Calculated properties

| Crystal | Space group | Case | Method | Result |
|---|---|---|---|---|
| Ga3TeSe2 | - | freestanding sheet | rSCAN | valence band maximum below the vacuum level 5.9 eV |
| Mg3CdHg5Zn3S12 | P31m | - | PET-MAD-S 1.6 (machine-learned potential) | atomic volume 23 Å³ per atom |